DFT results

## monoclinic ordered Sn0.5Ge0.5Te in P21/m, no. 11
rev-vdW-DF2 results
volume: 30.1 Å³ per atom

## trigonal ZrTiVN3 in P3m1, no. 156, +0.8% [1-100] uniaxial strain
GGA-PBE results
density of states within about 0.2 eV of the Fermi level: 0.526 states/eV per atom

## PbSrRu2O6 in Fm-3m, at 6 GPa
GGA-PBE results
remark: doubtful: the run may have ended in a false, metastable or unconverged electronic or spin state
net moment: 0.00 μB per atom

## Mn5FeSn2 in Amm2, -2.4% biaxial strain in the (010) plane
GGA-PBE results
density of states within about 0.2 eV of the Fermi level: 0.817 states/eV per atom
spin polarisation near the Fermi level: 8.85 %
largest spin moment on one atom: 1.727 μB
energy relative to the unstrained cell: 14.06 meV/atom
mean in-plane stress, positive in tension: -6.828 GPa

## orthorhombic CoPt2Cu in Pmmm, no. 47
MACE-MPA-0 (machine-learned potential) results
lowest optical phonon at the zone centre (negative if imaginary): 81.86 cm⁻¹

## orthorhombic W2SeO9 in Cmmm, no. 65, using the W2CrO9 cell parameters
GGA-PBE results
remark: doubtful
density of states within about 0.4 eV of the Fermi level: 0.224 states/eV per atom

## rhombohedral CoNiGe2Si2 in R-3m, no. 166, sheared by +3.38% between the [1-100] and [0001] axes
DFT-LDA results
density of states within about 0.2 eV of the Fermi level: 0.206 states/eV per atom
energy relative to the unstrained cell: 2.715 meV/atom
shear stress: 1.943 GPa

## rhombohedral ordered Si0.5Sn0.5 in R3m, no. 160, (0001) plane strained biaxially by -1%
GGA-PBEsol results
lattice constant a: 4.196 Å
lattice constant c: 73.04 Å
density: 4.597 g/cm³
mean distance to the nearest neighbour: 2.578 Å
shortest distance from Sn to its first shell of neighbours: 2.578 Å
longest distance from Sn to its first shell of neighbours: 2.607 Å